First-principles data

Within PBE+D2, trigonal V$_3$S$_4$Se$_2$ (space group P$\bar{3}$m1) (remark: doubtful) is found to have a total magnetic moment per atom of 0.01 Bohr magnetons per atom. ZrSi6C7 (space group R3m) was studied in DFT (PBE), where its ΔE$_f$ equals -0.16 eV atom⁻¹. Within PBE+SOC, hexagonal Mg$_3$Hg$_3$As$_2$P (space group P$\bar{6}$) (remark: doubtful) is found to have an electronic DOS in a window of about ±0.2 eV centered on the Fermi energy of 0.273 states/eV per atom. Within DFT (PBEsol), an ultrathin sheet of ordered In$_{0.5}$Ga$_{0.5}$Se$_{0.5}$Te$_{0.5}$ (under an in-plane biaxial strain of -1.2%) (remark: doubtful) is found to have a valence band maximum below the vacuum level of 4.72 eV. monoclinic ordered Mg$_{0.375}$Cd$_{0.125}$Zn$_{0.5}$O (space group Pm) (under biaxial strain of -1.5% in the (001) plane) was studied in DFT (PBE), where its longest center-to-vertex distance in the Mg coordination polyhedron equals 2.034 Å and its strain perpendicular to the (001) plane equals 1.448 %. Within optB88-vdW, orthorhombic BaHfTi$_2$O$_7$ (space group Imma) (pressurized to 4 GPa) is found to have a calculated electronic band gap of 2.63 eV. Within RPBE, cubic CoCuAl$_4$O$_8$ (space group F$\bar{4}$3m) is found to have a highest spin magnetic moment among all atomic sites of 2.683 μB. Within revTPSS, trigonal ordered PbGe$_{2.5}$Si$_{2.5}$ (space group P3m1) is found to have a calculated electronic band gap of 0.00 eV. Within revPBE, tetragonal FePt$_2$Ni (space group P4/mmm) (-2% uniaxial strain parallel to [001]) is found to have a total magnetic moment per atom of 1.18 Bohr magnetons per atom. orthorhombic HfZrN (space group Cmmm) was studied in DFT (r2SCAN) (remark: doubtful: it includes the strain energy of another functional's geometry), where its ΔE$_f$ equals -1.41 eV atom⁻¹. Within DFT-LDA, Ba2CaTi3O9 (space group P-3m1) is found to have a calculated electronic band gap of 1.72 eV. An ultrathin sheet of HfZrMoSe$_6$ was studied in hybrid DFT (HSE06), where its calculated electronic band gap equals 0.00 eV.